CaIn in Pm-3m, r2SCAN structure
functional: PBEsol + Boltzmann transport with a constant mean free path
remark: the same calculation in r2SCAN missed its lab check; the lattice has imaginary phonons at 295 K in one or more functionals; the mean Hall coefficient's sign depends on the scattering that is assumed
ordinary Hall effect (OHE) coefficient at 295 K (weak field, negative for electrons): 0.755 ×10⁻¹⁰ m³/C